Formula & Symmetry & System & expt. & Functional & Remark & Result \\
\hline
bilayer of ZrSSe (Se-Zr-S from the bottom) on GaSe sliding from AbbA BcA to AbbA CaB stacking & - & stacking sequence read from the bottom up, capital letters denote anions, lattice-matched by strain & - & LDA & not checked against measurements & lattice constant 3.683 Å; change in the electrostatic potential step (vacuum above minus below) 160.7 mV; switchable 2D polarization (half the magnitude of the change in the vertical dipole per area) 0.711 pC/m; sliding barrier (out of AbbA BcA stacking) 26.86 meV per unit cell; sliding barrier per area (out of AbbA BcA stacking) 2.286 meV/Å²; sliding barrier (out of AbbA CaB stacking) 5.68 meV per unit cell \\
solid Zn(tmeda)(C4H9)2 (C4H9 has SMILES C[CH-]CC) & - & crystalline molecular solid, C2/c symmetry, primitive-cell Z = 2 & - & r2SCAN-D4//rev-vdW-DF2 & the same calculation in rev-vdW-DF2 missed its lab check on differences between like compounds & static sublimation energy (no vibrations) 112.7 kJ/mol; sublimation enthalpy at 298 K (estimated as the static energy minus 2RT) 107.7 kJ/mol; D4 dispersion part of the static sublimation energy 67.2 kJ/mol \\
4H-SiC & - & selenium-on-carbon substitution (SeC), 4H polytype, charge +1, spin 1/2, on the hexagonal site of C, about Cs symmetry, nucleus: C with 4 Si at 1.84 to 1.89 Å, 1.84 Å from the atom with the most spin & - & HSE & - & isotropic ¹³C hyperfine coupling a 49.9 MHz; axial ¹³C hyperfine coupling b (A∥ = a + 2b) 0.94 MHz; net spin on the atom (in its Voronoi cell) 0.029 electrons; net s spin on the atom (in its PAW sphere) 0.007 electrons; net p spin on the atom (in its PAW sphere) 0.002 electrons \\
amorphous In-Ga-O with In:Ga = 1:5 & - & O atom (bonded to 2 Ga; 1.78 Å from the defect) at interstitial H (charge +1; as a hydroxyl; nearest metals Ga at 2.5 Å, Ga at 2.6 Å, In at 2.8 Å, Ga at 2.8 Å and In at 2.9 Å) & - & HSE06 on r2SCAN geometries & such values missed their lab check; a learned potential made the glass & quadrupole coupling C_Q of ¹⁷O -4.81 MHz \\
HfO$_{2}$($\bar{1}$11) (monoclinic, hydroxylated, 2.3 terminal OH nm⁻² + 2.3 bridging OH nm⁻²) & - & W atom (bonded to 4 N, and to O of the surface) of intact adsorbed W(NtBu)2(NMe2)2, adsorbed at a surface density of 0.57 × 10¹⁴ per cm² & - & PBEsol ΔSCF on r2SCAN+rVV10 geometries & not checked against measurements; at best metastable, as a reacted form is lower; less sure for a transition metal in a compound & core-level W 4f7/2 binding-energy shift (relative to W bonded to 4 N in gaseous W(NtBu)2(NMe2)2) 0.34 eV \\
bare Cu(111) & - & reaction AlMe* → Al* + Me* (further dissociation; following AlMe3 → AlMe2* + Me* and then AlMe2* → AlMe* + Me*; the grafted Al is bonded to three Cu of the surface), 0.88 nm² cell & - & rev-vdW-DF2//r2SCAN+rVV10 & not checked against measurements & activation barrier 1.49 eV; reverse barrier 0.13 eV \\
gas-phase addition MoO2(acac)2 + BH3 → MoH(O)(BH2O)(acac)2 & - & acac: acetylacetonate & - & transition-state theory with Eckart tunneling on PW6B95-D3(BJ)//ωB97X-D3(BJ) & not checked against measurements; overstated, as the saddle lies below the reactants; may be far slower at low pressure & log10 of the rate constant in cm³ molecule⁻¹ s⁻¹ (100 °C, high-pressure limit) -9.3; log10 of the rate constant in cm³ molecule⁻¹ s⁻¹ (200 °C, high-pressure limit) -9.7; log10 of the rate constant in cm³ molecule⁻¹ s⁻¹ (300 °C, high-pressure limit) -10.3; log10 of the rate constant in cm³ molecule⁻¹ s⁻¹ (400 °C, high-pressure limit) -10.7 \\
w-AlN & - & silicon-beryllium pair (SiAl–BeAl), charge +1, Cs symmetry, atom: the defect's Be, with 3 N as neighbours & - & PBEsol at r2SCAN's lattice & - & single-atom (Einstein) wavenumber (stiffest axis, with all other atoms held) 643 cm-1 \\
clean (110)-oriented GaAs surface & - & surface Ga atom (bonded to 2 As, and to O of the adsorbate; 0.6 Å below the adsorbate-free surface's top heavy atom) beside adsorbed atomic O, adsorbed at a surface density of 0.74 × 10¹⁴ per cm² & - & PBEsol ΔSCF on r2SCAN+rVV10 geometries & its lab check passed, but had no case like this; its calibration, in a metal, may not carry over; a bond of the surface opens & core-level Ga 2p3/2 binding energy (from the vacuum level of the adsorbate-free surface, calibrated to one measured line) 1121.94 eV \\
a C dangling bond (backed by three C, a C on a Si site of the top layer) with added Br near the interface of SiO2 on the polar faces of 4H-SiC (model 4) & - & 1.1 Å into the 4H-SiC from interface 1, the Si face, (0001), of 4H-SiC against SiO2 & - & HISS & one site in one model; the site was built around H, so may be tight; a lower structure may be missing; its depth differs with its charge; not checked against measurements & passivation reaction energy (negative if exothermic) exchanging atoms with Br2 molecules (Fermi level at mid-gap of 4H-SiC) -0.41 eV; passivation reaction energy (negative if exothermic) from HBr, releasing 1/2 H2 (Fermi level at mid-gap of 4H-SiC) 0.16 eV \\
TaN & #225 & freestanding 1.09-nm-thick (110)-oriented thin film, number of atomic layers N = 7 & - & r²SCAN & this method missed its lab check on elements' work functions; magnetic here, unlike the bulk, perhaps spuriously & work function 4.24 eV \\
CH$_{3}$CCH adsorbed on the Al/Cu-terminated (001) surface of η2-CuAl, indexed with b < c < a & - & - & - & r2SCAN+rVV10//rev-vdW-DF2 & the same calculation in rev-vdW-DF2 missed its lab check & adsorption energy (negative if bound) -1.94 eV; formation energy (against CH4(g) and H2(g)) 3.37 eV \\
amorphous Ga-Zn-O with Ga:Zn = 5:1 & - & O atom (neighbours Ga at 1.83 Å (which has 4 O), Ga at 1.88 Å (4 O), Ga at 1.90 Å (4 O); 3.55 Å from the defect) at an O vacancy with one H 3.9 Å away (charge +1; as H on metal; the missing O was bonded to 3 Ga; the metals nearest to the vacant site are Ga at 1.8 Å, Ga at 2.1 Å, Ga at 2.4 Å, Ga at 2.9 Å and Ga at 3.2 Å) & - & r²SCAN & such values missed their lab check; a learned potential made the glass & quadrupole coupling C_Q of ¹⁷O 5.57 MHz; field-gradient asymmetry η 0.02 \\
monoclinic ZrO$_{2}$ & #14 & chromium-on-zirconium substitution (CrZr), charge +1, spin 1/2, about C1 symmetry, nucleus: Zr with 7 O at 2.03 to 2.30 Å, 3.13 Å from the atom with the most spin & - & HSE & not checked against measurements & quadrupole coupling eQVzz/h of ⁹¹Zr -23.2 MHz; field-gradient asymmetry η 0.20 \\
In-Ga-Zn oxide (amorphous, 3:2:1 metal atomic ratio) & - & In atom (bonded to 4 O and 1 H; to 5 O without the defect; 2.07 Å from the defect) at an O vacancy holding two H (charge 0; as two H on metals; the missing O was bonded to 1 In, 1 Ga and 1 Zn; nearest metals Ga at 1.8 Å, Zn at 1.9 Å, In at 2.2 Å, Ga at 3.2 Å and Ga at 3.5 Å) & - & HSE06 on r2SCAN geometries & such values missed their lab check, which had only other elements; a learned potential made the glass & quadrupole coupling C_Q of ¹¹⁵In -190 MHz \\
reaction H2* + F* → HF* + H* on Si-terminated ZrSi2(021) (axes c < a < b) & - & - & - & r2SCAN+rVV10//rev-vdW-DF2 & the same calculation in rev-vdW-DF2 missed its lab check & activation barrier from the separately adsorbed reactants 1.21 eV \\
HCOOH* dissociation into HCO* and OH* on Mo(321) with 9.0 preadsorbed CO per nm² & - & A = 1.11 nm² & - & harmonic transition-state theory on rev-vdW-DF2 & this method missed its lab check on clean surfaces' barriers; the layer has a lower arrangement that the search missed; the barrier may be too high, as the path starts above the reactants' lowest state; the layer rearranges into a higher form than its reference, and a lower one may exist; the search may have missed a lower arrangement of the layer; any barrier to entering the layer is left out & log10 of the reaction probability per collision from the gas (300 °C, if the layer doesn't block it) 0.0 \\
fluorinated m-ZrO$_{2}$($\bar{1}$11) with 18.0 F/nm² & - & reaction Zr(hfac)* + F* + Hhfac(g) → Zr(hfac)2* + HF(g) at a top Zr atom (originally bonded to 6 F; already out on the surface, 6.4 Å from its lattice site), for a reconstructed variant of the surface, lateral cell area 1.33 nm² & - & rev-vdW-DF2//r2SCAN+rVV10 & not checked against measurements; crowded by its periodic images; the last uptake includes an O atom's return to its site; the surface has many rebuilt forms, and lower ones may exist; the surface is metastable, as it has a lower form & reaction energy of the ligand's uptake -0.59 eV \\
polar orthorhombic ZrO$_{2}$ (space group Pca2_1) with 3.12% of the cations replaced by La and 1.56% of the anions replaced by H & - & fully relaxed Zr$_{31}$LaO$_{63}$H supercell, one special quasi-random structure & - & r2SCAN+rVV10 & - & mean static permittivity (at fixed strain) 25.1; static permittivity along the long axis a (at fixed strain) 21.5; static permittivity along b (at fixed strain) 26.8; static permittivity along the polar axis c (at fixed strain) 27.2 \\
Ir(Me-amd)(CO)2 adsorbed on Ir(111) precovered with 7.4 O per nm² & - & 1.61 nm² cell, Me-amd: N,N'-dimethylacetamidinate & - & rev-vdW-DF2 & - & net Bader charge on the adsorbate 0.02 e; work function change on adsorption -0.96 eV; highest harmonic wavenumber of the adsorbate 3041 cm-1 \\
zinc-blende-type AlN alloyed with Zn and Ge at cation fractions of 16.7% and 16.7%, respectively & - & fully relaxed Al$_{32}$Zn$_{8}$Ge$_{8}$N$_{48}$ supercell, one special quasi-random structure & - & r2SCAN+rVV10 & not checked against measurements & energy relative to the wurtzite phase -0.8 meV per formula unit \\
amorphous In-Zn-O with In:Zn = 1:1 & - & O atom (bonded to 3 In at 2.09 to 2.17 Å), defect-free quenched configuration #5 & - & r²SCAN & such values missed their lab check; a learned potential made the glass & quadrupole coupling C_Q of ¹⁷O -3.68 MHz; field-gradient asymmetry η 0.68 \\
cleavage of the Si-N bond in Si(OH)F$_{2}$-NHSiH$_{3}$ (Si3N4 cluster model) by aqueous HF in the presence of H$_{3}$PO$_{4}$ & - & associative alternative to the most favorable pathway found, 1 M etchant as a preformed complex, 3 added explicit waters & - & r2SCAN-D4/SMD//B3LYP-D4 & this method missed its lab check; rough, as a constrained structure stands in for a saddle; ωB97M-V's Si-N barriers are far below those from measured etch rates & Gibbs energy barrier at 25 °C (largest rise from the reactants or any minimum reached first) 40.5 kJ/mol \\
breaking of the Si–F bond in Si(OH)$_{3}$-F by aqueous OH⁻ & - & with 2 extra explicit water molecules and 1 M etchant, via an associative route & - & LC-ωPBE-D3(BJ)/SMD//B3LYP-D4 & this method missed its lab check; the change with temperature is unreliable & log10 of the Eyring rate per bond in s⁻¹ (80 °C, 1 mol/L of etchant) 4.9 \\
In-Ga-Zn oxide (amorphous, 3:1:2 metal atomic ratio) & - & H atom (neighbours In at 1.79 Å (which has 4 O), In at 2.10 Å (5 O); nearest O at 2.51 and 2.58 Å) at an O vacancy holding two H (charge 0; as two H on metals; the missing O was bonded to 4 In; nearest metals In at 2.1 Å, In at 2.2 Å, In at 2.5 Å, In at 2.5 Å and Ga at 3.6 Å) & - & HSE06 on r2SCAN geometries & such values missed their lab check, which had only other elements; a learned potential made the glass & quadrupole coupling C_Q of ²H 0.054 MHz; field-gradient asymmetry η 0.29 \\
α-cristobalite SiO2(101) with 4.9 single silanols per nm² & - & band of the symmetric C-H stretch of CH3 bonded to N (6 modes per cell) at the reacting site after the step O-H* + Mo(NMe2)4 → O-Mo(NMe2)3* + HNMe2, 1.6 nm² cell & - & GGA-PBEsol & such values missed their lab check in r2SCAN+rVV10; the product may have lower forms & harmonic wavenumber (intensity-weighted mean) 2891 cm-1 \\
Mo$_{5}$Si$_{3}$ & #140 & W$_{5}$Si$_{3}$-type & a = 9.648, c = 4.913 Å (W5Si3 type) & RPBE & - & lattice constant a 9.722 Å; lattice constant c 4.941 Å \\
α-Al$_{2}$O$_{3}$ & #167 & copper-magnesium pair ($\mathrm{Cu_{i}}$–$\mathrm{Mg_{Al}}$), charge -1, spin 1/2, about C3 symmetry, nucleus: O with 3 Al at 1.79 to 1.88 Å and 1 Cu at 2.14 Å, 2.38 Å from the atom with the most spin, mean of 3 alike & - & r2SCAN on HSE06 geometries & this charge is never the stable one & net spin on the atom (in its Voronoi cell) 0.106 electrons \\
alpha-quartz GeO2 & P3121 & N on O's site next to N on O's site, in its lowest form at each charge & - & DD-r2SCAN & the supercell may bias an open shell's anisotropy; not checked against measurements & lowest principal value of the elastic dipole (positive if it expands the crystal) (charge +1, Fermi level at the valence band top) -13.8 eV; middle principal value of the elastic dipole (positive if it expands the crystal) (charge +1, Fermi level at the valence band top) -4.4 eV; highest principal value of the elastic dipole (positive if it expands the crystal) (charge +1, Fermi level at the valence band top) 3.0 eV \\
HF-treated MoO$_{3}$(010) (alpha phase, bare before treatment, 5.4 molecules adsorbed per nm²) & - & reaction HF(g) → HF(surface, split or whole), cell area 1.29 nm² & - & RPA@PBEsol//r2SCAN+rVV10 & not checked against measurements; a rebuilt layer, which a real surface needn't reach; the slab may be too thin & mean reaction energy (from zero up to this coverage) -0.31 eV \\
Ru2Al3 & I4/mmm & Si on Al's site, the lowest of the inequivalent sites, rich limits set by the pure elements or spontaneous vacancies, ignoring other compounds & - & r²SCAN & not checked against measurements & solution energy (Ru-rich, Si from bulk Si) -1.45 eV; solution energy (Al-rich, Si from bulk Si) -0.18 eV \\
amorphous In-Ga-O with In:Ga = 3:1 & - & In atom (bonded to 5 O; 3.47 Å from the defect) at an O vacancy (charge +2; the missing O was bonded to 4 In; nearest metals In at 2.5 Å, In at 2.6 Å, In at 2.7 Å, In at 2.8 Å and Ga at 2.9 Å) & - & r²SCAN & not checked against measurements; a learned potential made the glass; without the cell's charged background, about 0.2 eV higher per unit of positive charge; with the core hole its sign may differ & initial-state In 1s binding-energy shift (relative to its element's mean in the defect-free film) -0.33 eV; initial-state In 1s binding-energy shift (relative to the same atom without the defect) 0.04 eV \\